Simulation summary

Q: What does CCSD(T)//ωB97X-D3(BJ) give for the addition reaction MoO2I2 + HCHO → Mo(HCOO)(OH)I2 in the gas phase (remark: not checked against measurements)?
A: The reaction enthalpy at 298 K is -13.9 kJ/mol.

Task: estimate the r2SCAN-D4//PBE0-D3(BJ) result for the gas-phase reaction Al(N(CH3)2)2I → AlH(N(CH3)2)I + CH3NCH2 (remark: not checked against measurements).
Answer: reaction enthalpy at 298 K 169.8 kJ/mol

Task: estimate the ωB97M-V//ωB97X-D3(BJ) result for the gas-phase protolysis Al(CH3)2Cl + HCOOH → Al(HCOO)(CH3)Cl + CH4.
Answer: reaction enthalpy at 298 K -202.4 kJ/mol, Gibbs energy of reaction at 100 °C and 1 bar -185.1 kJ/mol, Gibbs energy of reaction at 200 °C and 1 bar -180.8 kJ/mol, Gibbs energy of reaction at 300 °C and 1 bar -176.6 kJ/mol and Gibbs energy of reaction at 400 °C and 1 bar -172.4 kJ/mol

Q: What does PW6B95-D3(BJ)//ωB97X-D3(BJ) give for the gas-phase reaction Si(CH3)3(NHSi(CH3)3) + cyclo[OSiH2OSiH2] → Si(CH3)3(NHSiH2OSiH2OSi(CH3)3) (second reactant: a molecular model of a siloxane ring of two Si; surface modeled: silica) (remark: not checked against measurements)?
A: The reaction enthalpy at 298 K is -157.3 kJ/mol.

Q: What does CCSD(T)//PBE0-D3(BJ) give for the gas-phase reaction TeEt2 + HF → TeEtF + C2H6 (remark: not checked against measurements)?
A: The reaction enthalpy at 298 K is 17.9 kJ/mol.

Task: estimate the PBE0-D3(BJ)//ωB97X-D3(BJ) result for the gas-phase oxidative addition Ru(CO)4 + Si2H6 → Ru(SiH3)2(CO)4 (remark: the same calculation in ωB97M-V missed its lab check on transition metals' reaction enthalpies).
Answer: reaction enthalpy at 298 K -179.2 kJ/mol

Task: estimate the ωB97M-V//ωB97X-D3(BJ) result for the gas-phase reaction SiH2Cl2 + CH3CH(CH3)OH → SiHCl2OCH(CH3)2 + H2.
Answer: reaction enthalpy at 298 K -112.7 kJ/mol, Gibbs energy of reaction at 100 °C and 1 bar -92.6 kJ/mol, Gibbs energy of reaction at 200 °C and 1 bar -86.8 kJ/mol, Gibbs energy of reaction at 300 °C and 1 bar -81.1 kJ/mol and Gibbs energy of reaction at 400 °C and 1 bar -75.6 kJ/mol

Q: What does PW6B95-D3(BJ)//ωB97X-D3(BJ) give for the gas-phase reaction Al(CH3CH(CH3)O)(CH3)2 + Si(NH2)(OSiH3)3 → Al(NHSi(OSiH3)3)(CH3)2 + CH3CH(CH3)OH (second reactant: a molecular model of an amino group on oxide; surface modeled: silicon oxynitride) (remark: not checked against measurements; the pair has a much lower bound form, so the molecule may stay on the site instead; the new group bends back onto the metal, which a surface may not allow)?
A: The reaction enthalpy at 298 K is 21.1 kJ/mol.

Q: What does ωB97M-V//ωB97X-D3(BJ) give for the gas-phase silylation Ir(CH2CHCHCH2)Cp + SiH4 → Ir(CH2CHCHCH2)(SiH3) + CpH (remark: not checked against measurements)?
A: The reaction enthalpy at 298 K is 204.0 kJ/mol, the Gibbs energy of reaction at 100 °C and 1 bar is 182.5 kJ/mol, the Gibbs energy of reaction at 200 °C and 1 bar is 176.6 kJ/mol, the Gibbs energy of reaction at 300 °C and 1 bar is 170.6 kJ/mol and the Gibbs energy of reaction at 400 °C and 1 bar is 164.6 kJ/mol.

Task: estimate the rev-vdW-DF2//PBE0-D3(BJ) result for the gas-phase reaction SiFI3 → SiFI2 + I.
Answer: reaction enthalpy at 298 K 269.0 kJ/mol

Q: What does CCSD(T)//PBE0-D3(BJ) give for the gas-phase reaction tmeda → 2 CH3N(CH2)CH3 (tmeda: tetramethylethylenediamine) (remark: not checked against measurements)?
A: The reaction enthalpy at 298 K is 301.0 kJ/mol.

Q: What does r2SCAN-D4//PBE0-D3(BJ) give for the gas-phase reaction Lu(NEtMe)3 → LuH(NEtMe)2 + MeN=CHMe (remark: not checked against measurements)?
A: The reaction enthalpy at 298 K is 184.6 kJ/mol.

Task: estimate the r2SCAN-D4//PBE0-D3(BJ) result for the gas-phase reaction Sb(OEt)3 + HF → SbF(OEt)2 + EtOH (remark: not checked against measurements).
Answer: reaction enthalpy at 298 K -40.3 kJ/mol

Task: estimate the CCSD(T)//PBE0-D3(BJ) result for the gas-phase reaction Ti(OMe)4 → TiH(OMe)3 + HCHO (remark: not checked against measurements).
Answer: reaction enthalpy at 298 K 229.0 kJ/mol

Task: estimate the RPBE//PBE0-D3(BJ) result for the gas-phase reaction Ru(tmm)(CO)3 → Ru(tmm)(CO)2 + CO (tmm: trimethylenemethane) (remark: the same calculation in ωB97M-V missed its lab check).
Answer: reaction enthalpy at 298 K 163.9 kJ/mol

Task: estimate the ωB97M-V//PBE0-D3(BJ) result for the gas-phase reaction In(nPr)3 → InH(nPr)2 + propene (remark: not checked against measurements).
Answer: reaction enthalpy at 298 K 90.5 kJ/mol, Gibbs energy of reaction at 298 K and 1 bar 38 kJ/mol, Gibbs energy of reaction at 500 K and 1 bar -1 kJ/mol and Gibbs energy of reaction at 700 K and 1 bar -40 kJ/mol

Q: What does r2SCAN-D4//ωB97X-D3(BJ) give for the gas-phase reaction Ru(EtCp)(dmpd) + C6H5OH → Ru(OC6H5)(dmpd) + EtCpH (second reactant: a molecular model of a phenolic hydroxyl; surface modeled: an oxidised carbon mask, or a resist; EtCpH: 1-ethylcyclopentadiene, dmpd: 2,4-dimethylpentadienyl) (remark: not checked against measurements)?
A: The reaction enthalpy at 298 K is 177.1 kJ/mol.

Task: estimate the ωB97M-V//PBE0-D3(BJ) result for the gas-phase reaction Al(CH3CH(CH2)CH3)2Br → Al(CH3CH(CH2)CH3)Br + CH3CH(CH2)CH3 (remark: not checked against measurements).
Answer: reaction enthalpy at 298 K 336.4 kJ/mol

Q: What does ωB97M(2)//PBE0-D3(BJ) give for the gas-phase reaction B(OiPr)3 → B(OH)(OiPr)2 + propene (remark: not checked against measurements)?
A: The reaction enthalpy at 298 K is 66.2 kJ/mol.

Task: estimate the ωB97M(2)//PBE0-D3(BJ) result for the gas-phase reaction Mo(O)Et4 → Mo(O)HEt3 + C2H4 (remark: not checked against measurements).
Answer: reaction enthalpy at 298 K 74.1 kJ/mol

Task: estimate the r2SCAN-D4//ωB97X-D3(BJ) result for the gas-phase reaction Ru(dmbd)(CO)2 + Si(NH2)4 → RuH(NHSi(NH2)3)(dmbd)(CO)2 (second reactant: a molecular model of an amino group; surface modeled: silicon nitride; dmbd: 2,3-dimethylbutadiene) (remark: not checked against measurements; the pair has a much lower bound form, so the molecule may stay on the site instead; the new group bends back onto the metal, which a surface may not allow; the path may end in a higher isomer of the product).
Answer: reaction enthalpy at 298 K -0.5 kJ/mol

Task: estimate the PBE0-D3(BJ) result for the gas-phase reaction Ba(dmap)2 + H2O → Ba(OH)(dmap) + Hdmap (dmap: 1-dimethylamino-2-propoxo) (remark: not checked against measurements).
Answer: reaction enthalpy at 298 K 40.2 kJ/mol and reaction entropy at 298 K and 1 bar 63 J/(mol K)

Q: What does CCSD(T)//PBE0-D3(BJ) give for the gas-phase reaction BiH2(NiPr2) → BiH3 + iPrN=CMe2 (remark: not checked against measurements)?
A: The reaction enthalpy at 298 K is 35.9 kJ/mol.

Q: What does CCSD(T)//PBE0-D3(BJ) give for the gas-phase reaction CH3CH2OH → CH2OH + CH3 (remark: not checked against measurements)?
A: The reaction enthalpy at 298 K is 361.1 kJ/mol.